Calculated properties

crystal	symmetry	theory	net magnetization [μB per atom]
CsRuS2O8	R-3	DFT-r2SCAN	0.00
InSr2	Cmcm	DFT-r2SCAN	0.07